Simulation summary

the (0001) ZnAl surface in R-3m (slab: large) was studied in r2SCAN meta-GGA, where its chlorine adsorption energy calculated with the r²SCAN functional equals -0.92 eV.

Within r2SCAN meta-GGA, the (01-12) Cu3Be8Al surface in R3m (slab: large) is found to have a chlorine adsorption energy calculated with the r²SCAN functional of -1.91 eV, a ΔE_ads(OH) at the r²SCAN level of -2.30 eV and a r²SCAN adsorption energy difference ΔE_Cl − ΔE_OH of 0.39 eV.